## In2Ga2BAs5 (Cm), (010) surface, 7.9 Å film
hybrid DFT (HSE06) results
calculated band gap: 1.4 eV

## Ni7Si3 (C2/m), (100) surface, 17.9 Å film
DFT-PBEsol results
density of states within about 0.2 eV of the Fermi level: 0.496 states/eV per atom